DFT-PBE gives In3AlSb2P2 in Amm2 a min. optical phonon freq. at Γ (imag. as negative) of 36.95 1/cm.
PET-OMat-S (machine-learned potential) gives W3CP2 in R32 a min. optical phonon freq. at Γ (imag. as negative) of 120.9 1/cm.
MACE-MPA-0 (machine-learned potential) predicts that Cu2InAlO4 in P2/m has a min. optical phonon freq. at Γ (imag. as negative) of 91.01 1/cm.
PET-OMat-S (machine-learned potential) predicts that Zr3C2N in P-31m has a min. optical phonon freq. at Γ (imag. as negative) of 183.6 1/cm.
MEAM (force field) predicts that Mn2Fe3 in Fmmm has a min. optical phonon freq. at Γ (imag. as negative) of 67.75 1/cm.
DFT (LDA) predicts that Sn3S2Te in P-3m1 (same cell size and shape as Pb3S2Te) has a min. optical phonon freq. at Γ (imag. as negative) of -81.60 1/cm.
MACE-MPA-0+D3(BJ) (machine-learned potential) gives Ga2Ge4O11 in P-1 a min. optical phonon freq. at Γ (imag. as negative) of -113.8 1/cm.
DFT-PBE gives YNbN2S in P-6m2 a min. optical phonon freq. at Γ (imag. as negative) of 69.25 1/cm.
PET-OMAD-S (machine-learned potential) predicts that HfTaMo2 in P4/mmm has a min. optical phonon freq. at Γ (imag. as negative) of 86.85 1/cm.
DFT-PBEsol predicts that a two-dimensional structure of C (carbon) (-1.2% equibiaxial in-plane strain) has a min. optical phonon freq. at Γ (imag. as negative) of 871.4 1/cm.
MACE-MPA-0 (machine-learned potential) gives ordered Sc0.5In0.5N in R-3m (-1% equibiaxial strain in (0001)) a min. optical phonon freq. at Γ (imag. as negative) of 89.77 1/cm.
SevenNet-0 (machine-learned potential) gives CoAuAl in P3m1 a min. optical phonon freq. at Γ (imag. as negative) of 84.13 1/cm.